First-principles data

## Ti-Nb-Al compound Ti6Nb2Al [C2/m]
r2SCAN results
N(EF): 0.99 per eV per atom

## protactinium bromide PaBr11 [P-1]
r2SCAN+rVV10 shifted to the HSE06 gap results
direct optical absorption onset E_onset at 1 μm⁻¹: 2.90 eV
calculated absorption onset relative to the band gap: 0.08 eV
direct optical absorption onset E_onset at 10 μm⁻¹: 3.12 eV
direct contribution to the absorption coefficient at 589 nm: 0.00 per μm
η_max of an ideal 0.5 μm thick solar cell (direct transitions only): 5.6 %

## Zr4MnPd [P4/mcc]
r2SCAN results
enthalpy of formation: -0.23 eV atom⁻¹

## Zr-Au-Zn compound ZrAu2Zn3 [P6/mmm]
r2SCAN results
bulk elastic modulus: 137 GPa

## AgGaSiSe4 [I-4]
r2SCAN+rVV10 results
mean Bader charge on silver atoms: 0.32 e
mean Bader charge on gallium atoms: 1.07 e
mean Bader charge on silicon atoms: 2.18 e
mean Bader charge on selenium atoms: -0.89 e

## C5H9Cl2O3V [C2/c]
r2SCAN+rVV10 results
ΔE_hull: 169 meV per atom
energy of cohesion: 4.44 eV atom⁻¹
crystallographic density Dx: 1.93 g/cm^3

## potassium arsenide K2As3 [Fmmm]
r2SCAN+rVV10 results
energy offset between the first and second valence bands: 0.74 eV

## sodium terbium thulium telluride Na3TbTm2Te6 [C2/m]
r2SCAN+rVV10 results
enthalpy of formation: -1.55 eV atom⁻¹

## Tl2ScSbTe4 [P2/m]
r2SCAN+rVV10 results
effective mass of electrons at an angle of 8° to [101]: 0.18 m₀
electron m* (∥ b): 0.31 m₀
effective mass of electrons at an angle of 14° to [10−1]: 0.90 m₀

## Ag5CoF8 [I-4]
r2SCAN+U results
electron DOS effective mass: 16 m₀
effective density of states in the conduction band at 300 K: 1.5e+21 cm^-3
separation between the lowest conduction band and the next one of the same spin: 0.69 eV
energy of the opposite-spin conduction band minimum above the CBM: 0.67 eV
hole effective mass mh*: 4.1 m₀
density of states effective mass of holes: 3.4 m₀

## Ca2CuFeO3S [P4/nmm]
r2SCAN results
EFG Vzz (Cu): -0.24 ×10²¹ V/m²
η of the EFG at Cu: 0.00
magnitude of CQ(Cu): 1.25 MHz
maximum copper nuclear quadrupole resonance (NQR) frequency: 0.626 MHz
EFG Vzz (Fe): 4.29 ×10²¹ V/m²
η of the EFG at Fe: 0.00

## C11H7AuIN [P-1]
r2SCAN+rVV10 results
first-neighbor distance r(H–C): 1.08 Å
first-neighbor distance r(N–C): 1.16 Å
C–C nearest-neighbor distance: 1.37 Å
first-neighbor distance r(Au–C): 1.93 Å
first-neighbor distance r(Au–I): 2.56 Å